When the OH⁻ + N(CH₃)₄⁺ cleavage of SiF₃-H at its Si-H bond in water (3 extra explicit H2O, [preassociated etchant] = 1 M, associative mechanism) is calculated with PBE0-D3(BJ)/SMD//B3LYP-D4 (remark: this method missed its lab check; another path, with a much lower barrier, may be taken instead), the Gibbs energy of activation at 25 °C taken as the largest increase from the reactants or any preceding minimum is 93.9 kJ/mol and the log₁₀(k_TST/s⁻¹) per bond (25 °C, [preassociated etchant] = 1 M) is -3.7. We ran ωB97M-V/SMD//B3LYP-D4 on the aqueous-phase hydrolysis of the Si-O linkage by H₃O⁺ in the SiF₃-OSiH₃ cluster representing SiO₂ (associative pathway, 6 additional explicit waters, etchant concentration 1 mol/L) (remark: this method missed its lab check; rough, as its top isn't a saddle; probably too high, as the hydronium must stay beside the bond) and found that its Gibbs energy of activation at 25 °C taken as the largest increase from the reactants or any preceding minimum is 42.5 kJ/mol, its log10 k (Eyring, per bond, k in s⁻¹, 25 °C, 1 M etchant) is 5.3 and its log_10 of the per-bond second-order Eyring rate constant (M⁻¹ s⁻¹) at 25 °C in the dilute limit is 5.3. When the oxidation of the Si–Si bond in the silicon cluster model SiH(SiH₃)₂-SiH₃ by HO₂⁻ in aqueous solution (explicit solvation by 4 extra H2O, etchant conc. 1 M, nonconcerted oxidation, alternate mechanism to the lowest found) is calculated with r2SCAN-D4/SMD//B3LYP-D4 (remark: this method missed its lab check), the Gibbs energy of activation at 25 °C taken as the largest increase from the reactants or any preceding minimum is 38.4 kJ/mol. When the oxidative reaction of H₂O₂ with the Si–H bond of the silicon model cluster SiH(SiH₃)₂–H in aqueous medium (extra explicit H2O: 4, etchant: 1 M, path: alternative to the lowest found, mechanism: one-step oxidation) is calculated with ωB97M-V/C-PCM//B3LYP-D4 (remark: this method missed its lab check; probably too high, as this functional overestimates saddles with a long O-O bond), the Gibbs energy of activation at 25 °C taken as the largest increase from the reactants or any preceding minimum is 178.1 kJ/mol. When the aqueous cleavage of the Zn-O bond of Zn(OH)(H2O)2-OZn(OH)(H2O)2 (a cluster model of an oxide of In, Ga, Zn or Sn, such as IGZO or ITO) by HCl (3 further explicit waters, etchant at 1 mol/L, its parts already together, a path on which the metal first binds the new group) is calculated with LC-ωPBE-D3(BJ)/SMD//B3LYP-D4 (remark: this method missed its lab check; the metal has fewer neighbors than in many solids, so may react far more easily than its film; the metal may hold too few waters; ωB97M-V's barriers on metals are below measured ones; forms with a further bridge, which can be much lower, were left out), the Gibbs energy of activation at 25 °C taken as the largest increase from the reactants or any preceding minimum is 42.9 kJ/mol and the log₁₀(k_TST/s⁻¹) per bond (25 °C, [preassociated etchant] = 1 M) is 5.3. We ran LC-ωPBE-D3(BJ)/SMD//B3LYP-D4 on Si–N bond cleavage by H₃PO₄ at SiF₂-NH in the SiF₂NH(SiH₂NH) ring (silicon nitride cluster model) in aqueous solution (associative pathway, 3 additional explicit waters, etchant concentration 1 mol/L) (remark: this method missed its lab check; ωB97M-V's Si-N barriers are far below those from measured etch rates) and found that its Gibbs energy of activation at 25 °C taken as the largest increase from the reactants or any preceding minimum is 36.9 kJ/mol and its log10 k (Eyring, per bond, k in s⁻¹, 25 °C, 1 M etchant) is 6.3. When the attack of HBr on Sn(CH₃)(OH)₂-OSn(OH)₂CH₃ (a cluster representing a tin-oxo resist) that breaks the Sn–O bond in water (microsolvated by 3 additional H2O, c(preassociated etchant) = 1 mol/L, entering ligand first adds to the metal center) is calculated with ωB97M-V/C-PCM//B3LYP-D4 (remark: this method missed its lab check; the metal has fewer neighbors than in many solids, so may react far more easily than its film; the metal may hold too few waters; ωB97M-V's barriers on metals are below measured ones; forms with a further bridge, which can be much lower, were left out), the Gibbs energy of activation at 25 °C taken as the largest increase from the reactants or any preceding minimum is 28.1 kJ/mol and the log₁₀(k_TST/s⁻¹) per bond (25 °C, [preassociated etchant] = 1 M) is 7.9. When the cleavage of the Si–Br bond in the Si(SiH₃)₃–Br cluster model of halogen-etched silicon by OH⁻ in aqueous solution (6 additional explicit water molecules, 1 M etchant, associative pathway, not the lowest path found) is calculated with ωB97M-V/C-PCM//B3LYP-D4 (remark: this method missed its lab check; rough, as a constrained structure stands in for a saddle), the Gibbs energy of activation at 25 °C taken as the largest increase from the reactants or any preceding minimum is 38.2 kJ/mol. We ran r2SCAN-D4/SMD//B3LYP-D4 on the aqueous-phase hydrolysis of the Si-O linkage by H₃O⁺ in the Si(GeH₃)₃-OH cluster representing SiGe (associative pathway, 3 additional explicit waters, etchant concentration 1 mol/L) (remark: this method missed its lab check; probably too high, as the hydronium must stay beside the bond) and found that its Gibbs energy of activation at 25 °C taken as the largest increase from the reactants or any preceding minimum is 71.3 kJ/mol and its log10 k (Eyring, per bond, k in s⁻¹, 25 °C, 1 M etchant) is 0.3. We ran LC-ωPBE-D3(BJ)/SMD//B3LYP-D4 on the aqueous-phase hydrolysis of the Zn-Te linkage by H₃O⁺ in the Zn(OH)(H₂O)₂-TeH cluster representing ZnTe (3 additional explicit water molecules, 1 M etchant, hydrolysis) (remark: this method missed its lab check; the metal has fewer neighbors than in many solids, so may react far more easily than its film; the metal may hold too few waters; ωB97M-V's barriers on metals are below measured ones) and found that its Gibbs energy of activation at 25 °C taken as the largest increase from the reactants or any preceding minimum is 43.8 kJ/mol and its log10 k (Eyring, per bond, k in s⁻¹, 25 °C, 1 M etchant) is 5.1. We ran r2SCAN-D4/SMD//B3LYP-D4 on the aqueous cleavage of the Ga-N bond of Ga(NH2)2(NH3)-NHGa(NH2)2(NH3) (a cluster model of GaN) by H3PO4 (3 further explicit waters, etchant at 1 mol/L, a path on which the metal first binds the new group) (remark: this method missed its lab check; the metal has fewer neighbors than in many solids, so may react far more easily than its film; the metal may hold too few waters; ωB97M-V's barriers on metals are below measured ones; forms with a further bridge, which can be much lower, were left out) and found that its Gibbs energy of activation at 25 °C taken as the largest increase from the reactants or any preceding minimum is 42.3 kJ/mol and its log10 k (Eyring, per bond, k in s⁻¹, 25 °C, 1 M etchant) is 5.4. When the reaction of HCl with Cd(OH)(H₂O)₂–TeH (model compound for CdTe) that cleaves the Cd–Te linkage in aqueous solution (microsolvated by 3 additional H2O, c(preassociated etchant) = 1 mol/L, entering ligand first adds to the metal center) is calculated with PBE0-D3(BJ)/SMD//B3LYP-D4 (remark: this method missed its lab check; the metal has fewer neighbors than in many solids, so may react far more easily than its film; the metal may hold too few waters; ωB97M-V's barriers on metals are below measured ones), the Gibbs energy of activation at 25 °C taken as the largest increase from the reactants or any preceding minimum is 66.0 kJ/mol and the log₁₀(k_TST/s⁻¹) per bond (25 °C, [preassociated etchant] = 1 M) is 1.2. When the reaction Si(OH)₃-OH + H2O (Si–O cleavage, aq) (etchant at 1 mol/L, no additional explicit waters, associative path other than the lowest found) is calculated with PBE0-D3(BJ)/SMD//B3LYP-D4 (remark: this method missed its lab check), the Gibbs energy of activation at 25 °C taken as the largest increase from the reactants or any preceding minimum is 137.2 kJ/mol. When Si–N bond scission by NH₄⁺/HF₂⁻ in water for the SiH(OH)₂-NHSiH₃ cluster model of silicon nitride (extra explicit H2O: 3, etchant: 1 mol/L, preassociated, mechanism: associative, path: alternative to lowest found) is calculated with r2SCAN-D4/SMD//B3LYP-D4 (remark: this method missed its lab check; ωB97M-V's Si-N barriers are far below those from measured etch rates), the Gibbs energy of activation at 25 °C taken as the largest increase from the reactants or any preceding minimum is 46.1 kJ/mol. We ran DLPNO-CCSD(T)/CBS//B3LYP-D4 plus ωB97M-V/SMD solvation on neutral hydrolysis in water of the Si–C linkage in SiF₃–CH₂Cl (cluster model of a low-k film as made or after plasma exposure) (neat H₂O, associative path, 3 added explicit H₂O) (remark: this method missed its lab check) and found that its Gibbs energy of activation at 25 °C taken as the largest increase from the reactants or any preceding minimum is 148.8 kJ/mol and its decadic logarithm of the Eyring–Polanyi rate per bond in s⁻¹ at 25 °C in neat water is -13.3. We ran r2SCAN-D4/SMD//B3LYP-D4 on the aqueous-phase reaction of HF₂⁻ with Si(OH)₃-Si(SiH₃)₃ (Si cluster model) that breaks the Si-Si bond (associative pathway, 3 additional explicit waters, etchant concentration 1 mol/L) (remark: this method missed its lab check) and found that its Gibbs energy of activation at 25 °C taken as the largest increase from the reactants or any preceding minimum is 42.1 kJ/mol and its log10 k (Eyring, per bond, k in s⁻¹, 25 °C, 1 M etchant) is 5.4. When the reaction in water in which H₂O₂, acting with the F⁻ anion, oxidizes the Si–Ge bond of Si(GeH₃)₂(OH)-GeH₃ (a molecular model of SiGe) (microsolvated by 3 additional waters, 1 M etchant with its components preassociated, oxidation via a stepwise route) is calculated with PBE0-D3(BJ)/SMD//B3LYP-D4 (remark: this method missed its lab check; ωB97M-V's barriers for Ge and SiGe are far above those from measured etch rates), the Gibbs energy of activation at 25 °C taken as the largest increase from the reactants or any preceding minimum is 70.2 kJ/mol and the log₁₀(k_TST/s⁻¹) per bond (25 °C, [preassociated etchant] = 1 M) is 0.5. We ran PBE0-D3(BJ)/SMD//B3LYP-D4 on the aqueous cleavage of the Ge-Si bond of Ge(OH)2-Si on an edge of a ten-atom cage cut from silicon and capped with H, as on a (100) face, with Si elsewhere (a cluster model of SiGe) by HF (associative pathway, 3 additional explicit waters, etchant concentration 1 mol/L) (remark: this method missed its lab check; ωB97M-V's barriers for Ge and SiGe are far above those from measured etch rates) and found that its Gibbs energy of activation at 25 °C taken as the largest increase from the reactants or any preceding minimum is 128.7 kJ/mol and its log10 k (Eyring, per bond, k in s⁻¹, 25 °C, 1 M etchant) is -9.7. We ran LC-ωPBE-D3(BJ)/SMD//B3LYP-D4 on the Si(OH)₃-NHSiH₃ + HF reaction in water (Si–N bond breaking, silicon nitride cluster model) (microsolvated with 1 extra H2O, 1 mol·L⁻¹ etchant, associative (via adduct)) (remark: this method missed its lab check; ωB97M-V's Si-N barriers are far below those from measured etch rates) and found that its Gibbs energy of activation at 25 °C taken as the largest increase from the reactants or any preceding minimum is 63.3 kJ/mol and its log10 k (Eyring, per bond, k in s⁻¹, 25 °C, 1 M etchant) is 1.7. We ran ωB97M-V/SMD//B3LYP-D4 on the reaction of HCl with Y(OH)F(H₂O)–OY(OH)₂(H₂O) (model compound for Y₂O₃) that cleaves the Y–O linkage in aqueous solution (pathway via initial coordination of the entering group to the metal, an alternative to the lowest one located, 3 additional explicit waters, preassembled etchant at 1 mol/L) (remark: this method missed its lab check; the metal has fewer neighbors than in many solids, so may react far more easily than its film; the metal may hold too few waters; ωB97M-V's barriers on metals are below measured ones; forms with a further bridge, which can be much lower, were left out) and found that its Gibbs energy of activation at 25 °C taken as the largest increase from the reactants or any preceding minimum is 65.2 kJ/mol. We ran r2SCAN-D4/SMD//B3LYP-D4 on the scission by HF(aq) with H₃PO₄(aq) of the Si–N bond in the Si(OH)₂F-NHSiH₃ cluster model of SiN_x (3 extra explicit H2O, [preassociated etchant] = 1 M, associative mechanism) (remark: this method missed its lab check; ωB97M-V's Si-N barriers are far below those from measured etch rates) and found that its Gibbs energy of activation at 25 °C taken as the largest increase from the reactants or any preceding minimum is 40.5 kJ/mol and its log₁₀(k_TST/s⁻¹) per bond (25 °C, [preassociated etchant] = 1 M) is 5.7. When the aqueous cleavage of the Si-O bond of the silicon oxynitride cluster model Si(NH₂)₂(OH)-OSiH₃ by two HF (3 extra explicit H2O, [preassociated etchant] = 1 M, associative mechanism) is calculated with ωB97M-V/C-PCM//B3LYP-D4 (remark: this method missed its lab check; probably overstates the barrier, as another protonated group would leave first), the ΔG‡ at 25 °C (maximum rise in G from the reactants or any prior on- or off-path minimum) is 88.7 kJ/mol and the log₁₀(k_TST/s⁻¹) per bond (25 °C, [preassociated etchant] = 1 M) is -2.7. When the aqueous cleavage of the Si-N bond of Si(NH2)2(OH)-NHSiH3 (a cluster model of silicon nitride) by water (4 further explicit waters, in pure water, an alternative to the lowest path found, associative path) is calculated with PBE0-D3(BJ)/SMD//B3LYP-D4 (remark: this method missed its lab check; ωB97M-V's Si-N barriers are far below those from measured etch rates), the Gibbs energy of activation at 25 °C taken as the largest increase from the reactants or any preceding minimum is 50.0 kJ/mol. We ran r2SCAN-D4/SMD//B3LYP-D4 on the aqueous cleavage of the Si-O bond of Si(OH)3-OH by HF2⁻ (4 further explicit waters, etchant at 1 mol/L, associative path) (remark: this method missed its lab check) and found that its Gibbs energy of activation at 25 °C taken as the largest increase from the reactants or any preceding minimum is 41.2 kJ/mol and its log10 k (Eyring, per bond, k in s⁻¹, 25 °C, 1 M etchant) is 5.6.